DFT results

HISS run on Rh3CuZn2(010) slab (No. 65), slab thickness = 6.3 Å finished: work function = 4.92 eV
r2SCAN meta-GGA run on SrPtAu11 (P-1), Pd substituting for Au (next to 11 Au, 1 Pt and 1 Sr), 1 in 22 finished: lattice parameter a = 5.664 Å, lattice constant b = 7.143 Å, lattice parameter c = 7.188 Å, ⟨d_NN⟩ (dopant site, 13-fold coordination) = 3.049 Å, change in average atomic volume = -0.537 %
DFT (PBEsol) run on Pd6NiCu (No. 123), point defect Ni(Pd)^0 (next to 2 Cu, 2 Ni and 8 Pd), 32-atom supercell finished: mean density of states in a window of roughly ±0.4 eV centred on E_F = 1.387 states/eV per atom, spin polarization around the Fermi energy = -28.19 %, largest single-site spin moment (m_max) = 0.832 μ_B
HSE06 hybrid DFT run on PtCu(001) slab (No. 141), slab thickness = 20.9 Å (remark: doubtful: it includes the strain energy of another functional's geometry) finished: surface formation energy = 1.86 J/m²
BEEF-vdW run on CaLa2SnO6 (No. 148), point defect Ta(Sn), 1/4 substitution finished: net magnetic moment of the simulation cell (spin only) = 0.999 μ_B, largest single-site spin moment (m_max) = 0.436 μ_B
PBEsol+DMFT run on Sc2Mn3Al (No. 166) finished: largest paramagnetic-state d-shell local moment at long times = 0.569 μ_B, highest instantaneous on-site magnetic moment of the d electrons = 2.124 μ_B, quasiparticle mass renormalisation = 1.427
PBEsol+DMFT run on RuH (Fm-3m), (110) surface, 5.6 Å film finished: computed band-gap energy = 0.00 eV
LAK run on CsRbH2 (Cmmm), neutral Rb vacancy, under +1.2% of biaxial strain in the (110) plane, 32-atom cell, from the pure elements (remark: doubtful: it includes the strain energy of another functional's geometry) finished: formation energy E_f = 2.67 eV